Simulation summary

According to r²SCAN with semicore states, a Zn atom (bonded to 4 O at 1.90 to 2.14 Å) in amorphous InGaZnO4 with a low mass density of 5.24 g cm⁻³ (quenched structure 6, no defects) (remark: such values missed their lab check; a learned potential made the glass) has a quadrupole coupling C_Q of ⁶⁷Zn of 30.9 MHz.